Simulation summary

r2SCAN's bands fitted to HSE06's (with spin-orbit coupling) gives KBa3Ce3PaAs8 (R-3m) (temperature: 600, bands: hse06, carriers: holes, doping: 19) a band gap of the bands used, in HSE06 with spin-orbit coupling of 1.09 eV. r2SCAN+rVV10 predicts that GaSi2Sn2 (I-4) has a spin polarisation of the current, negative for the minority spin of 0.00 %, a root-mean-square Fermi velocity of 6.41 10⁵ m/s, a lowest plasma frequency of any direction of 4.00 eV, a resistivity times mean free path of 20.9 10⁻¹⁶ Ω m², a resistivity times mean free path, along the best axis of 18.7 10⁻¹⁶ Ω m² and a resistivity times mean free path, along the worst axis of 22.2 10⁻¹⁶ Ω m². DFT (r2SCAN) gives AgCd3 (Pmmn) a volume of 20 Å³/atom. DFT (r2SCAN) predicts that NbO7Sm3 (P21/c) has a density of 6.73 g/cm³ and an energy above competing phases of 51 meV/atom. DFT (r2SCAN) gives CaMnNI (Pmmn) a magnetic moment of 0.0 μB/atom. DFT (r2SCAN) gives HfLu4O8 (Cmc21) a bulk modulus of 145 GPa. Boltzmann equation in r2SCAN+rVV10, with Cs's mass set to 300 predicts that BaCsP (Pnma) (temperature: 300, mass of: Cs, mass: 300.0) has a mean lattice thermal conductivity at 300 K by the Boltzmann equation in r2SCAN, with one element's mass changed of 1.17 W/(m K), a lattice thermal conductivity in its best direction at 300 K by the Boltzmann equation in r2SCAN, with one element's mass changed of 1.36 W/(m K), a lattice thermal conductivity in its worst direction at 300 K by the Boltzmann equation in r2SCAN, with one element's mass changed of 0.96 W/(m K), a ratio of the best direction's lattice thermal conductivity to the worst's at 300 K by the Boltzmann equation in r2SCAN, with one element's mass changed of 1.42, a mean lattice thermal conductivity with one isotope of each element at 300 K by the Boltzmann equation in r2SCAN, with one element's mass changed of 1.17 W/(m K) and a mean width of the phonons, as a share of their frequency, at 300 K by the Boltzmann equation in r2SCAN, with one element's mass changed of 2.36 %. DFT (r2SCAN) gives Gd3Ge4NdO14 (R-3m) a density of 7.41 g/cm³ and an energy above competing phases of 26 meV/atom. r2SCAN+rVV10 gives As2Ge2Te5 (Cm) a magnetic moment of 0.0 μB/atom. DFT (r2SCAN) gives CaSe4Y3 (Pm-3m) a magnetic moment of 0.0 μB/atom. DFT (r2SCAN) gives AsMo2Si (0001) (P-6m2) a work function of 5.2 eV. hybrid DFT (HSE06) predicts that B2Be2O5 (Imm2) has a calculated least direct gap of 7.70 eV.